Within HSE06 hybrid DFT, Mg2CdZnS3Te [Pm] (remark: doubtful: it includes the strain energy of another functional's geometry) is found to have an alloy formation enthalpy from the Pm parent compounds Cd3ZnS3Te and Mg3ZnS3Te of 10.94 meV/atom.